DFT results

When the gas-phase dissociative ionization e⁻ + C2H3 → C2H2 + H⁺ + 2 e⁻ (parent molecule: vinyl radical) is calculated with ωB97M-V//ωB97X-D3(BJ) (remark: not checked against measurements), the 0 K thermochemical threshold energy is 14.98 eV.

When the gas-phase dissociative electron attachment e⁻ + SnH2(AsH3) → SnH(AsH3)⁻ + H is calculated with CCSD(T)//ωB97X-D3(BJ) (remark: not checked against measurements), the 0 K thermochemical threshold energy is 1.80 eV.